formula, case, functional, remark, result
bare ruthenium(0001), "reaction C6H6 → C6H5* + H* (by C-H scission), 1.01 nm² cell", r²SCAN+rVV10, this method missed its lab check on barriers, activation barrier from the adsorbed state 0.87 eV; saddle-point energy relative to the isolated reactants -1.90 eV
amorphous SiO₂ with 4.1 OH/nm², "reaction O-H* + Ru(cymene)(chd) → O-Ru(cymene)(chd·H)* (Ru(cymene)(chd) = (1,3-cyclohexadiene)(p-cymene)ruthenium), 1.45 nm² cell", HSE06-D3(BJ)//r²SCAN+rVV10, r2SCAN+rVV10 missed its lab check on barriers; a lower path may exist; one patch of a glass that a learned potential made; the saddle may be that of another motion; the slab has a lower form, activation barrier from the adsorbed state 0.71 eV; saddle-point energy relative to the isolated reactants -0.66 eV
(111) surface of silicon with every outermost atom terminated by a single hydrogen atom, "etch step (*Si)SiH2F + H2O(g) → *SiH + SiH2F(OH)(g) (H2O breaking the last Si-Si back bond), 1.15 nm² cell", HSE06-D3(BJ)//r²SCAN+rVV10, r2SCAN+rVV10 missed its lab check on barriers, "activation energy from the adsorbed state 1.20 eV; ΔETS vs. isolated reactants 1.01 eV; backward barrier from the surface-bound products 1.90 eV; maximum energy increase from any state to any later state along the reaction path, counting desorption 1.20 eV"
bare copper(111), "reaction 2 CH3S* → (CH3S)2 at a full inhibitor layer of methanethiol (bound by MeSH → CH3S* + ½ H2; 6.1 per nm²), 1.48 nm² cell", RPBE//r²SCAN+rVV10, r2SCAN+rVV10 missed its lab check on layers' densities and losses, "activation energy barrier 1.35 eV; reaction energy excluding product desorption 1.26 eV; overall reaction energy to the desorbed, non-interacting products 0.37 eV; desorption energy of the gaseous by-product -0.89 eV"
bare MgO(100), "etch step NF3(g) → F (on 1 Mg) + NF2 (on 3 Mg and 1 O) (NF3 breaking its N-F bond), 1.41 nm² cell", HSE06-D3(BJ)//r²SCAN+rVV10, not checked against measurements, activation energy from the adsorbed state 1.53 eV; ΔETS vs. isolated reactants 1.24 eV; reverse barrier 1.85 eV; overall activation barrier ΔE‡ (largest uphill difference between any state and a subsequent one) 1.53 eV
HfO₂ glass, "reaction Hf-O + NH3 → Hf-NH2 + H-O of one molecule with one Hf-O bond, at one 1.92 Å bond picked for a low transition state and for a low product, with the attacked Hf bonded to 7 O, and the leaving O to 2 Hf at an angle of 113° to the bond", rev-vdW-DF2 on r²SCAN+rVV10 geometries, "barely checked against measurements; a learned potential made the glass; other bonds change too; probably about 0.2 eV too low, to judge by coupled cluster on molecules; the search is unsure in glasses with a metal; includes the molecule's move from another atom, where it may react more easily; the attacked bond doesn't fully break", barrier height from the molecule's lowest-energy configuration adjacent to the bond 0.72 eV
germanium (100)-(2×1) with a single chlorine on each dimer atom, "etch step (*Ge)GeCl3 + *Ge-Cl → *Ge-*Ge + GeCl4(g), where the two that stay were already bonded before the step (GeCl4 leaving, with a neighbour's Cl; once the site has reacted with 2 Cl2), 1.28 nm² cell", RPBE//r²SCAN+rVV10, r2SCAN+rVV10 missed its lab check on barriers; includes the strain of a crowded layer, activation energy Ea -0.46 eV; backward barrier from the adsorbed product state 0.93 eV
β-Si₃N₄(0001) surface with 6.0 OH groups and 6.0 NH groups per nm², "etch step (*N)SiF3 + HCl(g) → *NH + SiClF3(g) (HCl breaking the last Si-N back bond; once the site has reacted with 2 HF), 1.50 nm² cell", HSE06-D3(BJ)//r²SCAN+rVV10 with a ωB97M-V cluster correction, "r2SCAN+rVV10 missed its lab check on barriers; the reference surface relaxed to a lower form; the surface is metastable, as it has a lower form", activation energy from the adsorbed state 1.20 eV; ΔETS vs. isolated reactants 0.77 eV; backward barrier from the surface-bound products 1.24 eV
otherwise hydrogen-terminated silicon (001)-(2×1) with one germanium atom just below the adsorption site, "reaction SiHCl3(g) → SiHCl2* + Cl* (dissociative adsorption) at the two atoms of one dimer (bare Si and bare Si), 2.36 nm² cell", HSE06-D3(BJ)//r²SCAN+rVV10, r2SCAN+rVV10 missed its lab check on barriers, "activation energy from the adsorbed state 0.13 eV; energy of the transition state above the separated reactants -0.36 eV; reverse barrier 2.26 eV; Ea,overall (largest energy increase from any state to a later one) 0.13 eV"
hydrogen-terminated 4H-SiC(000-1) surface, "reaction SiH4(g) + H* → SiH3* + H2(g) (exchange with a surface group; the molecule's Si atom gives one of its own H atoms to the leaving group, and takes the surface's) at a surface C atom, 0.98 nm² cell", RPBE//r²SCAN+rVV10, not checked against measurements; a higher saddle may lie on the way; an unconfirmed saddle, "activation energy from the adsorbed state 3.01 eV; ΔETS (vs. separated reactants) 3.09 eV; backward activation energy from the adsorbed product complex 2.80 eV; overall barrier height including desorption, max(Ej − Ei) over all states i and later states j 3.09 eV"
bare AlAs(110) surface, "reaction AsH2C(CH3)3(g) → AsHC(CH3)3* + H* (dissociative adsorption; AsHC(CH3)3 goes to the Al atom and H to the As atom) at two bonded surface atoms (bare Al and bare As), 1.36 nm² cell", RPBE//r²SCAN+rVV10, r2SCAN+rVV10 missed its lab check on barriers, activation energy from the adsorbed state 1.15 eV; energy of the transition state above the separated reactants 0.86 eV; reverse barrier 0.82 eV
pristine α-Al₂O₃(0001), "reaction SiMe3(NMe2) → SiMe3* + NMe2* (dissociative adsorption), 1.37 nm² cell", r²SCAN+rVV10, this method missed its lab check on barriers, activation energy from the adsorbed state 1.76 eV; energy of the transition state above the separated reactants -0.60 eV; reverse barrier 0.76 eV